Q: What does PET-MAD-S 1.6 (machine-learned potential) give for an Au2Cu(001) slab (C2/c) (11.4 Å film)?
A: The surface energy γ is 1.00 J m-2.

Task: estimate the GGA-PBEsol result for a neutral Mo vacancy (V_Mo) in Mo (Im-3m) (32-atom cell) (remark: doubtful).
Answer: density of states within about 0.4 eV of the Fermi energy 0.629 states/eV per atom

Task: estimate the r2SCAN+rVV10 result for PtCo2Fe (Pmmm).
Answer: density of states within about 0.4 eV of the Fermi energy 0.842 states/eV per atom, DOS spin polarization near E_F -68.70 % and maximum local spin moment 2.948 μ_B

Q: What does GGA-PBE give for a (110)-oriented slab of TiSi (about 7 Å thick, with Ge for the outermost Si)?
A: The work function is 4.55 eV.

Task: estimate the WC result for a neutral vacancy on the O sublattice (V_O) (site 3 of 4) in ZnMg3O4 (Pm) (32-atom cell, from the pure elements) (remark: doubtful: it includes the strain energy of another functional's geometry).
Answer: defect formation energy 6.12 eV

Q: What does SCAN give for the (100) surface of In4GaAs5 (Imm2) (8.6 Å film)?
A: The ionization potential is 5.11 eV.

Task: estimate the PBE+D3(BJ) result for clinocervantite (SbO2) (remark: doubtful: it includes the strain energy of another functional's geometry).
Answer: formation energy from the elements -1.37 eV atom⁻¹
As measured, Sb2O4 (phase not stated) has a formation enthalpy of -895.81 kJ/mol (298 K).

Q: What does GGA-PBE give for the (11-20) surface of Ga4AlSb5 (R3m) (8.8 Å film)?
A: The electron affinity χ is 3.99 eV.

Q: What does DFT-LDA give for the (001) surface of theta-Al2O3 (C2/m) (5.5 Å film)?
A: The theoretical direct band gap is 3.046 eV.
When bulk Al2O3 (hR10, R-3c) is measured, the band gap is 8.7 eV (ceramic, >99% purity).

Q: What does GGA-PBEsol give for a neutral H interstitial in rock-salt NaF (Fm-3m) (32-atom cell, F-rich)?
A: The defect formation energy is 2.96 eV.

Q: What does SevenNet-0 (machine-learned potential) give for H4Pb2CuO4Br2 (P4mm)?
A: The incompressibility is 27 GPa.

Q: What does GGA-PBEsol give for a neutral vacancy on the S sublattice (V_S) in CrAuS2 (R-3m) (32-atom cell)?
A: The mean outward displacement of first-shell atoms from the defect site is -0.467 Å and the largest displacement of a host atom is 1.826 Å.